Computed values

When Cd3Zn2S4Se (R3m) is calculated with AM05, the conduction-band effective mass is 0.12 m_0.

When Rb2PoCl6 (I4/m) is calculated with SG4, the conduction-band effective mass is 0.88 m_0.

We ran DFT (PBEsol) on La4Se3SF4 (Fmm2) and found that its conduction-band effective mass is 0.35 m_0.

We ran DFT (PBEsol) on Tl2HfCl2Br4 (C2/m) and found that its conduction-band effective mass is 1.28 m_0.